DFT results

tetragonal Co1 Fe2 Pt1 (P4/mmm, tetragonal) / r2SCAN meta-GGA / zz component of the Co electric-field-gradient tensor in its principal axis system: 0.51 ×10²¹ V/m² / unsigned quadrupole coupling constant (QCC) of Co: 5.15 MHz / highest zero-field quadrupole resonance frequency of the Co nuclei: 1.10 MHz
orthorhombic Pd1 S1 Sn1 (Pca21, orthorhombic) / HSE06 + spin-orbit coupling / undoped b-axis Seebeck coefficient at 300 K: 50 μV/K
hexagonal boron nitride, Ru-on-B substitution (Ru(B)) / HSE06 hybrid DFT (remark: further charges may be stable) / (1-/2-) charge transition level below the CBM: 0.37 eV
Sc4AuSbO (Cmcm) / r2SCAN meta-GGA / zz component of the Au electric-field-gradient tensor in its principal axis system: 8.40 ×10²¹ V/m² / EFG asymmetry parameter η at the Au site: 0.13 / unsigned quadrupole coupling constant (QCC) of Au: 111 MHz / highest zero-field quadrupole resonance frequency of the Au nuclei: 55.7 MHz
tetragonal Au1 In4 La5 (P4/mmm, tetragonal), 197Au Mössbauer resonance / r2SCAN meta-GGA / nuclear quadrupole splitting of Au: 0.56 mm/s / zz component of the Au electric-field-gradient tensor in its principal axis system: 5.29 ×10²¹ V/m² / EFG asymmetry parameter η at the Au site: 0.00
rhombohedral Au1 Cu1 Pd2 (R3m, rhombohedral) / r2SCAN meta-GGA / unsigned quadrupole coupling constant (QCC) of Au: 42.3 MHz / highest zero-field quadrupole resonance frequency of the Au nuclei: 21.2 MHz
tetragonal Au2 F8 Zn1 (P4/mcc, tetragonal), 197Au Mössbauer resonance / r2SCAN meta-GGA / nuclear quadrupole splitting of Au: -2.54 mm/s / zz component of the Au electric-field-gradient tensor in its principal axis system: -23.8 ×10²¹ V/m² / EFG asymmetry parameter η at the Au site: 0.15
triclinic Ba1 Br8 Hg1 Sn2 (P-1, triclinic) / r2SCAN+rVV10 / unsigned quadrupole coupling constant (QCC) of Hg: 361 MHz / highest zero-field quadrupole resonance frequency of the Hg nuclei: 184 MHz
Na4PbO4 (P-1), interstitial O, in the growth that favours it most / r2SCAN with HSE06 band edges / defect formation energy ΔHD,q (q = +2, EF = EV): 0.64 eV / defect formation energy ΔHD,q (q = +1, EF = EV): 0.46 eV
trigonal Ba3 Bi2 Mg1 O9 (P-3m1, trigonal), mobile holes (h⁺) / HSE06 + spin-orbit coupling / (S²σ/τ)_max at T = 300 K: 28 ×10¹⁰ W/(m K² s) / (S²σ/τ)_max at T = 600 K: 48 ×10¹⁰ W/(m K² s) / (S²σ/τ)_max at T = 900 K: 57 ×10¹⁰ W/(m K² s)
La2AuGe2 (C2/m), 197Au Mössbauer spectrum / r2SCAN meta-GGA / nuclear quadrupole splitting of Au: 3.81 mm/s / zz component of the Au electric-field-gradient tensor in its principal axis system: 35.9 ×10²¹ V/m² / EFG asymmetry parameter η at the Au site: 0.09
tetragonal Fe1 Ru1 Zr2 (P4/mmm, tetragonal) / r2SCAN meta-GGA / magnon bandwidth: 369 meV / maximum magnon velocity: 42 km/s
rhombohedral Au3 Bi3 Sn1 (R-3, rhombohedral), 197Au Mössbauer resonance / r2SCAN+rVV10 / nuclear quadrupole splitting of Au: 1.68 mm/s / zz component of the Au electric-field-gradient tensor in its principal axis system: 13.9 ×10²¹ V/m² / EFG asymmetry parameter η at the Au site: 0.94
monoclinic Au2 Pu1 Se4 Tl2 (C2/m, monoclinic) / r2SCAN+rVV10 / zz component of the Au electric-field-gradient tensor in its principal axis system: 6.65 ×10²¹ V/m² / EFG asymmetry parameter η at the Au site: 0.68 / unsigned quadrupole coupling constant (QCC) of Au: 88.0 MHz / highest zero-field quadrupole resonance frequency of the Au nuclei: 47.3 MHz
KBaFeO3 (Cmce) / r2SCAN + spin-orbit coupling / magneto-crystalline anisotropy energy density K_MCA: 0.037 MJ/m³ / anisotropy energy E_ani: 0.025 meV per magnetic atom
Sr3PdIrO6 (C2/c) / r2SCAN meta-GGA / Ir-site μ_spin magnitude (incl. SOC): 0.25 Bohr magnetons / total spin moment M_spin with spin–orbit coupling (SOC): 0.25 μB per formula unit
NbP4O12 (C2/c), at 300 K / r2SCAN meta-GGA / frequency at 90% cumulative lattice thermal conductivity for 100 nm grains: 335 cm^-1
monoclinic Al2 Ca1 O6 Si1 (Cc, monoclinic), Ca vacancy (V(Ca)) / HSE06 hybrid DFT (remark: further charges may be stable) / (2+/1+) charge transition level above the VBM: 0.46 eV / (1+/1-) charge transition level above the VBM: 0.78 eV
Sr2CuO2Br (R-3m), Ce on Sr's site, in the growth that favours it most / r2SCAN with HSE06 band edges / defect formation energy ΔHD,q (q = +2, EF = EV): -0.62 eV / defect formation energy ΔHD,q (q = +1, EF = EV): 0.39 eV
triclinic Au1 O6 Y3 (P-1, triclinic) / r2SCAN meta-GGA / zz component of the Au electric-field-gradient tensor in its principal axis system: 12.2 ×10²¹ V/m² / EFG asymmetry parameter η at the Au site: 0.56 / unsigned quadrupole coupling constant (QCC) of Au: 162 MHz / highest zero-field quadrupole resonance frequency of the Au nuclei: 85.1 MHz
tetragonal Ir1 O6 Ta1 Zn1 (P42nm, tetragonal) / r2SCAN meta-GGA / zz component of the Ir electric-field-gradient tensor in its principal axis system: 22.7 ×10²¹ V/m² / EFG asymmetry parameter η at the Ir site: 0.15
orthorhombic O20 Sn7 Ti3 (Cmmm, orthorhombic), Cr-on-Sn substitution (Cr(Sn)), 4l site at (0, 0.5, 0.1), under the defect's most favorable growth conditions / r2SCAN with HSE06 band edges / defect formation enthalpy with the Fermi energy at midgap: 0.57 eV
monoclinic Mg1 Mn1 O12 P4 (C2/c, monoclinic), absolute temperature 600 K / r2SCAN+U / heat-capacity-weighted anharmonic phonon linewidth as a percentage of frequency: 5.6
monoclinic Ag1 C2 Ca1 O6 (C2/c, monoclinic) / r2SCAN shifted to the HSE06 gap / direct absorption coefficient at 589 nm: 25 per μm